Computed values

At the r2SCAN level, He at an interstitial site (He_i) in Al (space group Fm-3m) (ground-state configuration, He adjacent to 6 Al) shows a He vibrational energy ħω (lowest of three modes, frozen host lattice) of 55 meV, a second-lowest of the three local vibrational mode energies of He (host atoms fixed) of 55 meV and an energy of the highest of the three local vibrational modes of He in a frozen host lattice of 55 meV.

According to r2SCAN, the bound He–vacancy pair, with the vacancy on the Ir site, in IrSi (space group Pnma) (helium with 6 Si and 4 Ir in its coordination shell) has a He vibrational energy ħω (lowest of three modes, frozen host lattice) of 48 meV, a second-lowest of the three local vibrational mode energies of He (host atoms fixed) of 60 meV and an energy of the highest of the three local vibrational modes of He in a frozen host lattice of 85 meV.

At the RPBE level, interstitial He diffusion in Co (space group P63/mmc) (ferromagnetic, highest transition state on the 3D diffusion path, He with 3 Co neighbors) shows a ħω of He (softer of two modes perpendicular to the path, fixed host) of 68 meV and a vibrational quantum of He for the higher of two modes orthogonal to the reaction coordinate (rigid host) of 69 meV.